Within r²SCAN+D3(BJ), KRb3SeSO6 (P3m1) (remark: doubtful) is found to have a hole mass (harmonic mean over directions) of 6.103 m_e.

AlAsGeSe (P3m1) was studied in mTASK, where its hole mass (harmonic mean over directions) equals 0.545 m_e.